Calculated properties

Crystal	Space group	Theory	Result	measured
orthorhombic lutetium orthoaluminate	-	Boltzmann equation in the hybrid HSE06	wave-like tunneling fraction of κ_L at 300 K from the Boltzmann transport equation with HSE06 4.92 %; anisotropy factor κ_lat(max)/κ_lat(min) at T = 300 K from the BTE with the HSE06 hybrid functional 1.13; lowest principal lattice thermal conductivity (LTC) at 300 K from an HSE06 phonon BTE calculation 9.79 W/mK; mode-averaged phonon linewidth normalized by frequency at 300 K with the HSE06 hybrid functional 1.5 %; average κ_L at 300 K (HSE06, BTE) 10.61 W/mK	thermal conductivity = 11 W/(m K) (perovskite, single crystal, undoped, approximate literature average)
CaWN3	C2/m	Boltzmann equation in the hybrid HSE06	wave-like tunneling fraction of κ_L at 300 K from the Boltzmann transport equation with HSE06 4.00 %; anisotropy factor κ_lat(max)/κ_lat(min) at T = 300 K from the BTE with the HSE06 hybrid functional 1.98; lowest principal lattice thermal conductivity (LTC) at 300 K from an HSE06 phonon BTE calculation 3.56 W/mK; mode-averaged phonon linewidth normalized by frequency at 300 K with the HSE06 hybrid functional 2.1 %; Tr(κ_ph)/3 at 300 K at the HSE06 level 4.96 W/mK	-
magnesium hafnate	R3c	Boltzmann equation in the hybrid HSE06	wave-like tunneling fraction of κ_L at 300 K from the Boltzmann transport equation with HSE06 2.41 %; anisotropy factor κ_lat(max)/κ_lat(min) at T = 300 K from the BTE with the HSE06 hybrid functional 1.21; phonon thermal conductivity κ_ph at 300 K in the direction of poorest heat conduction, calculated with HSE06 10.9 W/mK; phonon ⟨Γ/ω⟩ at 300 K (HSE06, BTE) 1.37 %; average κ_L at 300 K (HSE06, BTE) 11.69 W/mK	-
BeCdGe2As4	I-42m	Boltzmann equation in the hybrid HSE06	wave-like tunneling fraction of κ_L at 300 K from the Boltzmann transport equation with HSE06 0.42 %; phonon ⟨Γ/ω⟩ at 300 K (HSE06, BTE) 0.48 %	-